## gaseous CoCl2(OMe2)
ωB97M-V//PBE0-D3(BJ) results
ground-state spin multiplicity: 4

## gaseous GaMeCl⁻, anion of: chloro(methyl)gallium
ωB97M-V//ωB97X-D3(BJ) results
spin multiplicity of the ground state: 1

## gaseous Mo(OOH)Cl4
ωB97M-V//ωB97X-D3(BJ) results
ground-state spin multiplicity: 2

## gaseous P(OH)
ωB97M-V//PBE0-D3(BJ) results
ground-state spin multiplicity: 3

## gaseous Ni(iPr-fmd)2, iPr-fmd: N,N'-diisopropylformamidinato
ωB97M-V//PBE0-D3(BJ) results
remark: a ground state's spin is unsure
ground-state spin multiplicity: 1

## gaseous InEt2⁻, anion of: diethylindium
ωB97M-V//ωB97X-D3(BJ) results
spin multiplicity of the ground state: 1

## gaseous Co(O2CH)⁻, rearranged, anion of: (formato)cobalt
ωB97M-V//ωB97X-D3(BJ) results
spin multiplicity of the ground state: 4

## gaseous MoO(CH3O)Cl2
ωB97M-V//ωB97X-D3(BJ) results
ground-state spin multiplicity: 2

## gaseous MnBr2⁻, anion of: manganese dibromide
ωB97M-V//ωB97X-D3(BJ) results
spin multiplicity of the ground state: 5

## gaseous Ni(OMe)⁺, cation of: methoxonickel
ωB97M-V//ωB97X-D3(BJ) results
spin multiplicity of the ground state: 3

## gaseous MoCp2Br2, name: dibromobis(cyclopentadienyl)molybdenum
ωB97M-V//ωB97X-D3(BJ) results
spin multiplicity of the ground state: 1

## gaseous Ru(CO)2(CNMe), name: dicarbonyl(methyl isocyanide)ruthenium
ωB97M-V//ωB97X-D3(BJ) results
spin multiplicity of the ground state: 1

## gaseous [WBr5]2
ωB97M-V//PBE0-D3(BJ) results
remark: a ground state's spin is unsure
ground-state spin multiplicity: 3

## gaseous Mo(CO)2(NH3)⁺, cation of: amminedicarbonylmolybdenum
ωB97M-V//ωB97X-D3(BJ) results
remark: a ground state's spin is unsure
spin multiplicity of the ground state: 4

## gaseous SnF2(OH)⁺, cation of: difluoro(hydroxo)tin
ωB97M-V//ωB97X-D3(BJ) results
spin multiplicity of the ground state: 1

## gaseous CoCp(CO)(PH3)⁺, cation of: carbonyl(cyclopentadienyl)(phosphine)cobalt
ωB97M-V//ωB97X-D3(BJ) results
spin multiplicity of the ground state: 2

## gaseous CoH(CO)4
ωB97M-V//PBE0-D3(BJ) results
ground-state spin multiplicity: 1

## gaseous InMe(hfac)⁺, cation of: (hexafluoroacetylacetonato)(methyl)indium
ωB97M-V//ωB97X-D3(BJ) results
spin multiplicity of the ground state: 1

## gaseous Ir(C5Me5)(CO)⁻, anion of: carbonyl(pentamethylcyclopentadienyl)iridium
ωB97M-V//ωB97X-D3(BJ) results
spin multiplicity of the ground state: 2

## gaseous [W(NMe2)5]2
ωB97M-V//PBE0-D3(BJ) results
remark: spin-contaminated; a ground state's spin is unsure
ground-state spin multiplicity: 1

## gaseous CoHCl
ωB97M-V//ωB97X-D3(BJ) results
ground-state spin multiplicity: 4

## gaseous Ti(OiPr)2, name: diisopropoxotitanium
ωB97M-V//ωB97X-D3(BJ) results
spin multiplicity of the ground state: 3

## gaseous Ni(EtCp)(OH)⁻, anion of: (ethylcyclopentadienyl)(hydroxo)nickel
ωB97M-V//ωB97X-D3(BJ) results
spin multiplicity of the ground state: 2

## gaseous MoCl2(OEt)⁻, anion of: dichloro(ethoxo)molybdenum
ωB97M-V//ωB97X-D3(BJ) results
spin multiplicity of the ground state: 5